DFT results

SrRhGa6 (P4/mmm); DFT-r2SCAN; number of 4d electrons per rhodium atom in filled states: 8.4; centre of gravity of the occupied Rh 4d states with respect to the Fermi energy: -2.59 eV; number of 4s electrons per gallium atom in filled states: 1.1; centre of gravity of the occupied Ga 4s states with respect to the Fermi energy: -6.62 eV; number of 4p electrons per gallium atom in filled states: 2.1; centre of gravity of the occupied Ga 4p states with respect to the Fermi energy: -3.39 eV
Nb4OTe9I4 (C2/c); r2SCAN+rVV10; number of 4d electrons per niobium atom in filled states: 3.9; Nb 4d-band center vs. VBM (occupied states): -2.83 eV; number of 2p electrons per oxygen atom in filled states: 4.7; O 2p-band center vs. VBM (occupied states): -7.70 eV; number of 5s electrons per tellurium atom in filled states: 1.8; Te 5s-band center vs. VBM (occupied states): -11.44 eV
C9H11N3O3S2 (P-1); r2SCAN+rVV10; number of 2p electrons per nitrogen atom in filled states: 3.6; N 2p-band center vs. VBM (occupied states): -5.07 eV; number of 3p electrons per sulfur atom in filled states: 2.1; S 3p-band center vs. VBM (occupied states): -5.90 eV
RbInSiTe4 (P21/m); r2SCAN+rVV10; number of 5s electrons per tellurium atom in filled states: 1.8; Te 5s-band center vs. VBM (occupied states): -10.86 eV; number of 5p electrons per tellurium atom in filled states: 4.4; Te 5p-band center vs. VBM (occupied states): -2.32 eV